{"compound": "an O vacancy with added 2 F near the interface of amorphous HfO2 on amorphous InGaZn4O7", "system": "1.0 Å into the amorphous HfO2 from interface 1", "method": "r²SCAN", "remark": "one site in one model; the defect moves or rebonds away from this site; a lower structure may be missing; not checked against measurements", "binding energy of 2 F atoms relative to separate interstitials 4.1 Å into amorphous HfO₂ (positive if bound), Fermi level at the amorphous InGaZn₄O₇ valence-band edge [eV]": 0.27}